Computed values

When the recoil ejection of Ir from the surface of bare (111) face of Ir (kick 25° from the outward normal at a random open azimuth to the outermost Ir atom with 9 Ir-Ir bonds to the surface, 0.76 nm² cell at 0 K, single trajectory after a 12.25 eV recoil) is calculated with r2SCAN molecular dynamics, the upward displacement of the Ir atom at 18.33 fs is 0.57 Å, the upward displacement of the Ir atom at 34.98 fs is 1.06 Å, the upward displacement of the Ir atom at 52.63 fs is 1.55 Å, the upward displacement of the Ir atom at 71.57 fs is 2.03 Å, the upward displacement of the Ir atom at 95.93 fs is 2.55 Å and the upward displacement of the Ir atom at 123.13 fs is 3.03 Å.